DFT results

[rev-vdW-DF2] Cu4Sb4Se3STe4 (space group Pm, monoclinic), under biaxial strain of -3% in the (001) plane, other dimensions fixed: effective mass of electrons = 0.19 m_e
[HSE06] Rb2GeBr3Cl2I (space group Cm, monoclinic): effective mass of electrons = 0.34 m_e
[PBEsol] Sr5CaO6 (space group C2/m, monoclinic) (remark: doubtful): effective mass of electrons = 0.51 m_e
[r²SCAN] Ga4SiC4 (space group P6_3mc, hexagonal), +0.75% isotropic strain within the (0001) plane: effective mass of electrons = 0.28 m_e
[HLE16] SrCu2O2 (space group I4_1/amd, tetragonal), under biaxial strain of +2% in the (100) plane, other dimensions fixed: effective mass of electrons = 0.79 m_e
[SCAN+rVV10] SnGe6Se3Te4 (space group R3m, rhombohedral): effective mass of electrons = 0.26 m_e
[HSE06] Cs6RbKCu4P4 (space group Cm, monoclinic): effective mass of electrons = 0.39 m_e
[LAK] As2SSe2 (space group R-3m, rhombohedral), +2.4% uniaxial deformation along [11-20], cell otherwise fixed: effective mass of electrons = 0.19 m_e
[PBEsol] NaSrHfNbO6 (space group F-43m, cubic), +1% isotropic strain within the (001) plane: effective mass of electrons = 0.49 m_e
[LDA] GeC2O4 (space group C2/c, monoclinic) (remark: doubtful): effective mass of electrons = 3.57 m_e
[HSE06+D3] Ga4TeS3 (space group Pm), +1.12% shear strain between [100] and [010]: effective mass of electrons = 0.24 m_e
[HSE06] Ge (space group P4_32_12, tetragonal), +0.5% isotropic strain within the (001) plane: effective mass of electrons = 0.11 m_e; vs experiment: unstrained Ge (Fd-3m): electron mass 1.64 m_e (heavy electrons (larger of two masses))
[PBEsol] LiTaF6 (space group P4_2/mcm, tetragonal): effective mass of electrons = 3.36 m_e
[TASK] CuScSe2 (space group P3m1, trigonal): effective mass of electrons = 0.76 m_e
[LAK] K2TeCl4I2 (space group I4/mmm, tetragonal): effective mass of electrons = 0.44 m_e
[PBEsol] M-Nb2O5 (space group I4/mmm): effective mass of electrons = 0.49 m_e; vs experiment: Nb2O5 (α): electron mass 4 m_e (oxygen-deficient, n-type, Seebeck effect)
[SCAN+rVV10] BaMgAsH (space group P4/nmm, tetragonal): effective mass of electrons = 0.59 m_e
[r2SCAN+rVV10] Ge2ZrF8 (space group C2/m, monoclinic) (remark: doubtful): effective mass of electrons = 1.74 m_e
[PBEsol] MgSnSb2 (space group I-42d, tetragonal): effective mass of electrons = 0.04 m_e
[HLE16] K3Ba6SbP2O3 (space group C2/m): effective mass of electrons = 0.38 m_e
[rVV10] C4O2S4 (space group P21/c), at 1.5 GPa (remark: doubtful): effective mass of electrons = 3.60 m_e
[MS0] Sc3YSe3S3 (space group R3, rhombohedral): effective mass of electrons = 1.18 m_e
[LDA] Cs2GeCl3Br (space group I4mm, tetragonal): effective mass of electrons = 0.21 m_e
[r²SCAN] MgSi2O5 (space group Cmcm, orthorhombic): effective mass of electrons = 0.46 m_e